## Al$_{3}$In$_{4}$P$_{6}$Sb (#8), +1.5% shear, axes [001] and [010]
PET-OMAD-S (machine-learned potential) results
minimum optical phonon frequency ω$_{min}$ at the Γ point (imaginary modes negative): 49.21 cm-1

## C$_{2}$N$_{4}$Si (#224)
r²SCAN+SOC results
E$_{f}$: -0.24 eV/atom

## GaO$_{5}$SrTa (#15)
LDA results
m$_{h}$* (harmonic average over directions): 2.496 mₑ

## KS$_{3}$Tl (#36), +1.12% shear, axes [001] and [010]
evGW@r²SCAN results
calculated min. direct gap: 2.465 eV

## Ba$_{2}$GaNi$_{3}$ (#25)
PBEsol results
E$_{f}$: -0.05 eV/atom

## BaBi$_{2}$S$_{6}$ (#162)
LDA results
E$_{f}$: -0.39 eV/atom

## AuBiCsRb (#40)
r²SCAN+D3(BJ) results
remark: doubtful: it includes the strain energy of another functional's geometry
E$_{f}$: -0.52 eV/atom

## MgO$_{3}$Si ilmenite, uniaxial strain ε = +1.5% along [0001]
HSE06 results
calculated min. direct gap: 8.166 eV
measured: unstrained MgO3Si (enstatite, Pbca): band gap 8.8 eV (300 K, normal-incidence specular reflectance)

## OSn$_{4}$ (#221)
WC results
mean density of states in a window of roughly ±0.2 eV centred on E$_{F}$: 0.301 states/eV per atom

## HfRhPtGa (I-4m2)
HSE06 results
E$_{f}$: -1.12 eV/atom

## Cd$_{3}$LiO$_{4}$Tl (#8)
HSE06 results
remark: without LO-TO splitting
top zone-centre optical mode: 533 cm-1

## O$_{4}$ScV (#63)
r2SCAN results
effective mass of electrons: 1.17 mₑ

## Co$_{2}$NiSi$_{2}$ (#156), with the lattice vectors of NiCo$_{2}$Ge$_{2}$
HSE06 results
calculated E$_{gap}$: 0.00 eV

## AlAsInP (#160), under biaxial strain of +1% in the (0001) plane
r2SCAN results
minimum optical phonon frequency ω$_{min}$ at the Γ point (imaginary modes negative): 66.12 cm-1
mean phonon thermal conductivity κ$_{ph}$ at a temperature of 300 K: 35.25 W/m-K
lattice thermal conductivity perpendicular to the c axis at 300 K: 37.76 W/m-K
κ$_{L}$ along the c axis at 300 K: 30.24 W/m-K
mean κ$_{lat}$ of the monoisotopic crystal at T = 300 K: 35.34 W/m-K

## AgIn$_{2}$LiTe$_{4}$ (#82)
PBEsol results
volume: 32.7 A^3/atom

## Hf$_{2}$SSe$_{5}$Sn (#156)
PBEsol+SOC results
calculated min. direct gap: 0.975 eV

## NbNi2 (Immm), +1.2% biaxial strain in the (001) plane
PBEsol results
minimum optical phonon frequency ω$_{min}$ at the Γ point (imaginary modes negative): 162.4 cm-1

## AlO$_{6}$RuSr$_{2}$ (#225)
MS1 results
remark: not the ground state
magnetic moment per atom: 0.30 μB per atom

## Al$_{2}$InSb$_{4}$Ti (#82)
r2SCAN results
remark: doubtful: the run may have ended in a false, metastable or unconverged electronic or spin state; without LO-TO splitting
top zone-centre optical mode: 299 cm-1

## AlCl2O2Sc (Pmm2)
DD-RSH-CAM results
calculated min. direct gap: 7.472 eV

## BaZrAsPO8 (Cm), -0.8% biaxial strain in the (001) plane
HSE06+BSE results
E$_{b}$^exc of the direct-exciton ground state: 1.212 eV
E$_{opt}$ (first bright exciton): 4.824 eV
refractive index at λ = 589 nm from the Bethe–Salpeter equation: 1.843

## TaNb2Mo2Rh (I4mm)
WC results
calculated E$_{gap}$: 0.00 eV

## Cu$_{2}$GaZn$_{3}$ (#115)
r2SCAN results
ρ$_{calc}$: 7.059 g/cm³
average nearest-neighbor distance: 2.465 Å
cell length a: 4.056 Å
c-axis lattice parameter: 5.619 Å
average of the 4 shortest interatomic distances from the Zn site: 2.469 Å

## Hg$_{2}$Mg$_{3}$S$_{6}$Zn (#156)
r2SCAN results
volume: 23.2 A^3/atom